DFT results

Ca5Mg3C16 [Fmmm]; HSE06; average distance from Ca to its 2 nearest neighbors: 2.497 Å
Na2Co2Ca3BaN2 [Fmmm]; r2SCAN; average distance from Ca to its 2 nearest neighbors: 2.647 Å